Within DFT (r2SCAN), Ti2NbC2 (space group C2/c) is found to have a nearest-neighbour bond length d(Ti–C) of 2.11 angstrom and a nearest-neighbour bond length d(Nb–C) of 2.12 angstrom. Within hybrid DFT (HSE06), the (101) ScAsS3 surface (space group Pnma) (As-terminated, with S and S beneath, from the bulk band edges) is found to have an ionization potential of 5.5 eV.